Computed values

DFT (PBE) gives Cr3FeO6 (R3) a V/N of 10 Å³/atom.

PET-OMat-S+D3(BJ) (machine-learned potential) gives hafnium titanium oxide (Hf2TiO6) (I4/mmm) (at p = 8 GPa) a V/N of 10 Å³/atom.

MACE-MPA-0 (machine-learned potential) predicts that potassium copper selenide (KCu4Se3) (P4/mmm) has a V/N of 20 Å³/atom.

PET-OMat-S (machine-learned potential) predicts that scandium indium yttrium nitride (ScInYN3) (C2/m) has a V/N of 13 Å³/atom.